When rutile (titanium(IV) oxide) (-3% (001) biaxial strain) is calculated with DFT-LDA, the calculated bandgap energy is 1.82 eV. Measurements on unstrained TiO2 (rutile, P42/mnm) find a band gap of 3.0 eV (bulk). We ran PBE0@PBE on GeSi5N8 (space group Pm) and found that its calculated bandgap energy is 6.15 eV. We ran AM05 on CsRbI8 (space group Pc) and found that its calculated bandgap energy is 1.73 eV. When Bi2Sb2Se3Te3 (space group Pm) ((001) in-plane biaxial strain of -1.5%, no out-of-plane cell relaxation) is calculated with HSE06 hybrid DFT, the calculated bandgap energy is 0.41 eV. We ran HSE06 hybrid DFT on an isolated sheet of HfTe2 (hafnium(IV) telluride) and found that its calculated bandgap energy is 0.00 eV. We ran HSE06@PBE on MoWSe3Te (space group P3m1) (+1.6% (0001) biaxial strain) and found that its calculated bandgap energy is 1.01 eV. When barium cadmium tin oxide (BaCdSn2O6) (space group R3) is calculated with HSE06@PBE, the calculated bandgap energy is 2.65 eV. When CuVBr2F (space group P2/m) is calculated with HSEsol, the calculated bandgap energy is 1.95 eV.